First-principles data

r²SCAN+rVV10 run on monoclinic Ba2UPuS6 (P21/c, no. 14) finished: electron effective mass for density of states calculations = 2.6 m_e, conduction-band effective DOS at 300 K = 1.1e+20 per cm³, energy offset of the next same-spin conduction band = 0.00 eV, energy distance to the bottom of the conduction band of opposite spin = 0.68 eV, mh = 6.9 m_e, effective hole mass for density of states calculations = 2.5 m_e
r²SCAN run on monoclinic K2Dy4Cu4S9 (C2/m, no. 12) finished: electron effective mass for density of states calculations = 1.2 m_e, conduction-band effective DOS at 300 K = 3.4e+19 per cm³, energy of the next conduction band above the lowest one = 0.70 eV, mh = 1.1 m_e, effective hole mass for density of states calculations = 1.3 m_e, NV (300 K) = 3.7e+19 per cm³
r²SCAN+U run on rhombohedral Tl2CaCoF6 (R-3m, no. 166) finished: electron effective mass for density of states calculations = 0.76 m_e, conduction-band effective DOS at 300 K = 1.7e+19 per cm³, energy offset of the next same-spin conduction band = 0.41 eV, energy distance to the bottom of the conduction band of opposite spin = 0.04 eV, mh = 28 m_e, effective hole mass for density of states calculations = 26 m_e
r²SCAN run on monoclinic ordered AuGaSe1.5S0.5 (C2, no. 5) finished: electron effective mass for density of states calculations = 0.54 m_e, conduction-band effective DOS at 300 K = 1e+19 per cm³, energy of the next conduction band above the lowest one = 0.67 eV, mh = 1.5 m_e, effective hole mass for density of states calculations = 3.5 m_e, NV (300 K) = 1.6e+20 per cm³
r²SCAN+rVV10 run on monoclinic C10H6ClNO (P21/c, no. 14) finished: electron effective mass for density of states calculations = 12 m_e, conduction-band effective DOS at 300 K = 1e+21 per cm³, energy of the next conduction band above the lowest one = 0.00 eV, mh = 5.2 m_e, effective hole mass for density of states calculations = 11 m_e, NV (300 K) = 8.6e+20 per cm³
r²SCAN+rVV10 run on triclinic C11H10MoNO4Pt (P-1, no. 2) finished: electron effective mass for density of states calculations = 11 m_e, conduction-band effective DOS at 300 K = 9.7e+20 per cm³, energy of the next conduction band above the lowest one = 0.39 eV, mh = 26 m_e, effective hole mass for density of states calculations = 14 m_e, NV (300 K) = 1.4e+21 per cm³
r²SCAN run on tetragonal ordered Mg0.875Cd0.0625Zn0.0625O (P4/mmm, no. 123) finished: electron effective mass for density of states calculations = 0.35 m_e, conduction-band effective DOS at 300 K = 5.3e+18 per cm³, energy of the next conduction band above the lowest one = 2.02 eV, mh = 1.4 m_e, effective hole mass for density of states calculations = 2.2 m_e, NV (300 K) = 8.5e+19 per cm³
r²SCAN+U run on rhombohedral NaV(SO4)2 (R-3, no. 148) finished: electron effective mass for density of states calculations = 6.4 m_e, conduction-band effective DOS at 300 K = 4.1e+20 per cm³, energy offset of the next same-spin conduction band = 1.96 eV, energy distance to the bottom of the conduction band of opposite spin = 1.32 eV, mh = 6.2 m_e, effective hole mass for density of states calculations = 8.7 m_e
r²SCAN+rVV10 run on Na2PbReCl8 (P2/m) finished: electron effective mass for density of states calculations = 11 m_e, conduction-band effective DOS at 300 K = 9.3e+20 per cm³, energy offset of the next same-spin conduction band = 0.12 eV, mh = 0.91 m_e, effective hole mass for density of states calculations = 2.7 m_e, NV (300 K) = 1.1e+20 per cm³
r²SCAN run on orthorhombic SrZn(AsO4)(OH) (P212121, no. 19) finished: electron effective mass for density of states calculations = 0.41 m_e, conduction-band effective DOS at 300 K = 6.6e+18 per cm³, energy of the next conduction band above the lowest one = 1.40 eV, mh = 2.3 m_e, effective hole mass for density of states calculations = 3.5 m_e, NV (300 K) = 1.6e+20 per cm³
r²SCAN+U run on CsMoF5 (C2/c) finished: electron effective mass for density of states calculations = 14 m_e, conduction-band effective DOS at 300 K = 1.3e+21 per cm³, energy offset of the next same-spin conduction band = 1.06 eV, effective hole mass for density of states calculations = 30 m_e, NV (300 K) = 4.2e+21 per cm³, energy separation to the next valence band of the same spin = 0.00 eV
r²SCAN+U run on monoclinic Bi2CoO5 (C2/c, no. 15) finished: electron effective mass for density of states calculations = 1.1 m_e, conduction-band effective DOS at 300 K = 3e+19 per cm³, energy offset of the next same-spin conduction band = 0.21 eV, mh = 1.7 m_e, effective hole mass for density of states calculations = 4.1 m_e, NV (300 K) = 2.1e+20 per cm³
r²SCAN+rVV10 run on tetragonal K2CaYbSb2 (P-4m2, no. 115) finished: electron effective mass for density of states calculations = 1.1 m_e, conduction-band effective DOS at 300 K = 2.8e+19 per cm³, energy of the next conduction band above the lowest one = 0.00 eV, energy spacing of the two uppermost valence bands = 0.00 eV
r²SCAN+rVV10 run on orthorhombic CsAu2SbSe4 (I222, no. 23) finished: electron effective mass for density of states calculations = 0.82 m_e, conduction-band effective DOS at 300 K = 1.9e+19 per cm³, energy of the next conduction band above the lowest one = 1.20 eV, mh = 0.77 m_e, effective hole mass for density of states calculations = 0.93 m_e, NV (300 K) = 2.2e+19 per cm³
r²SCAN+rVV10 run on hexagonal strontium nitride iodide (P63/mmc, no. 194) finished: electron effective mass for density of states calculations = 1.6 m_e, conduction-band effective DOS at 300 K = 5e+19 per cm³, energy of the next conduction band above the lowest one = 0.15 eV, mh = 10 m_e, effective hole mass for density of states calculations = 27 m_e, NV (300 K) = 3.6e+21 per cm³
r²SCAN+rVV10 run on orthorhombic BaErCuTe2Se (Cmcm, no. 63) finished: electron effective mass for density of states calculations = 0.49 m_e, conduction-band effective DOS at 300 K = 8.5e+18 per cm³, energy of the next conduction band above the lowest one = 0.55 eV, mh = 0.52 m_e, effective hole mass for density of states calculations = 0.59 m_e, NV (300 K) = 1.1e+19 per cm³